{"compound": "Hf-Co-Mg-Ag compound Hf8Co2MgAg", "space_group": "I4/mmm", "method": "r²SCAN+rVV10", "enthalpy of formation [eV/atom]": -0.14}
{"compound": "BaZrV2O8 (barium zirconium vanadium oxide)", "space_group": "P-3m1", "method": "PBEsol+U", "isotropic shear modulus μ (Hill approximation) [GPa]": 26.80, "Hill Young's modulus EH [GPa]": 71.24, "single-crystal elastic constant C11 [GPa]": 126.1, "single-crystal elastic constant C12 [GPa]": 65.62, "single-crystal elastic constant C13 [GPa]": 38.44}
{"compound": "Rh-Sn compound RhSn2", "space_group": "Fm-3m", "system": "(001) biaxial strain, ε = +1%", "method": "HSE06", "lowest zone-centre optic mode frequency (negative when imaginary) [cm-1]": 135.9}
{"compound": "In2Al2NP3", "space_group": "Pmm2", "system": "+3% uniaxial strain along [010], other dimensions held", "method": "r2SCAN", "remark": "without LO-TO splitting", "ω_max(Γ) [cm-1]": 617}
{"compound": "Cd4ZnHgSe6 (cadmium zinc mercury selenide)", "space_group": "Cm", "method": "Stillinger-Weber (force field)", "speed of sound (shear waves, polycrystal) [km s⁻¹]": 2.173, "Debye temperature ΘD from the average sound velocity [K]": 240.6}
{"compound": "CaTe (calcium telluride)", "space_group": "P63/mmc", "method": "mTASK", "computed minimum direct energy gap [eV]": 3.543}
{"compound": "Sr3Ca3GeS8", "space_group": "R-3m", "method": "SevenNet-0 (machine-learned potential)", "enthalpy of formation [eV/atom]": -1.74}
{"compound": "CdPbC4N4S4", "space_group": "C2", "method": "PBEsol", "compression modulus [GPa]": 11}
{"compound": "HfRuAl2", "space_group": "F-43m", "system": "on the lattice of TiRuAl2", "method": "GLLB-SC", "computed minimum direct energy gap [eV]": 0.765}
{"compound": "Ca-La compound Ca3La2", "space_group": "R-3m", "system": "P = 6 GPa", "method": "r2SCAN", "computed electronic band gap [eV]": 0.00}
{"compound": "NaLi3B2F10", "space_group": "C2/m", "system": "(001) biaxial strain, ε = +0.5%", "method": "HSE06", "remark": "without LO-TO splitting", "ω_max(Γ) [cm-1]": 1111}
{"compound": "ε-TaN", "space_group": "P-62m", "method": "LDA", "D(E) averaged from about 0.4 eV below to about 0.4 eV above EF [states/eV per atom]": 0.121}